r2SCAN+U gives orthorhombic MnSrB2O5 (Pbca, orthorhombic) an electron density of states mass of 0.52 m_e, an effective density of conduction states at 300 K of 9.3e+18 per cm³, a distance to the next conduction band of its spin of 0.51 eV, a hole mass of 7.4 m_e, a hole density of states mass of 9.8 m_e and an effective density of valence states at 300 K of 7.7e+20 per cm³.
DFT (r2SCAN) predicts that monoclinic intermetallic Ag7Au2In2 (C2/m, monoclinic) has an electrons per atom (filled shells, In 5p) of 2.5 and a band centre from the Fermi level (filled shells, In 5p) of -3.26 eV.
DFT (r2SCAN) gives triclinic cesium tetradecahydrononaborate (P-1, triclinic) a field gradient Vzz (Cs) of 2.80 ×10²¹ V/m², a field gradient's asymmetry (Cs) of 0.26, a quadrupole coupling size (Cs) of 0.232 MHz and a highest NQR line (Cs) of 0.049 MHz.
DFT (r2SCAN) predicts that tetragonal KBa2Nb3O10 (potassium barium niobium oxide) (P4/mmm, tetragonal) has a field gradient Vzz (K) of 0.78 ×10²¹ V/m², a field gradient's asymmetry (K) of 0.00, a quadrupole coupling size (K) of 1.14 MHz, a highest NQR line (K) of 0.570 MHz, a field gradient Vzz (Ba) of 2.86 ×10²¹ V/m² and a field gradient's asymmetry (Ba) of 0.00.